Computed values

Formula	Symmetry	Theory	Result
Zr2GeAs	R-3m	r²SCAN	Zr 4d orbital occupancy per atom 3.0; Zr 4d-band center vs. E_F (occupied states) -3.02 eV; Ge 4s orbital occupancy per atom 1.4; Ge 4s-band center vs. E_F (occupied states) -9.09 eV; Ge 4p orbital occupancy per atom 3.1; Ge 4p-band center vs. E_F (occupied states) -2.82 eV
Cu1 La6 Te5	No. 12	r²SCAN+rVV10	Te 5s orbital occupancy per atom 1.6; Te 5s-band center vs. E_F (occupied states) -12.05 eV; Te 5p orbital occupancy per atom 4.4; Te 5p-band center vs. E_F (occupied states) -3.79 eV
Au1 Pt1 Zn6	No. 12	r²SCAN	Pt 5d orbital occupancy per atom 9.4; Pt 5d-band center vs. E_F (occupied states) -3.35 eV; Au 5d orbital occupancy per atom 9.8; Au 5d-band center vs. E_F (occupied states) -5.26 eV; Zn 3d orbital occupancy per atom 10; Zn 3d-band center vs. E_F (occupied states) -7.71 eV
Y5Co2Ag	I4/mcm	r²SCAN	Y 4d orbital occupancy per atom 2.1; Y 4d-band center vs. E_F (occupied states) -1.54 eV; Co 3d orbital occupancy per atom 7.9; Co 3d-band center vs. E_F (occupied states) -1.66 eV; Ag 4d orbital occupancy per atom 9.7; Ag 4d-band center vs. E_F (occupied states) -5.14 eV